A surface Si atom (bonded to Cl and 2 Si, and to C of the adsorbate; 1.9 Å below the adsorbate-free surface's top heavy atom; one of 2 alike) beside reacted CF2 (inserted into a surface Si-Si bond) on chlorine-passivated Si(100)-2×1 surface with a single Cl on every dimer atom (at a coverage of 0.85/nm²) was studied in r2SCAN+rVV10 (remark: other products may be lower), where its r(Si-Cl) equals 2.04 angstrom, its d(Si–Si) equals 2.34 angstrom and its interatomic distance of the Si-C bond (substrate to adsorbate) equals 1.92 angstrom.